Simulation summary

IrNiGaBi in Pmn21, (100) surface, 3.9 Å film
functional: LDA
theoretical band gap: 0.00 eV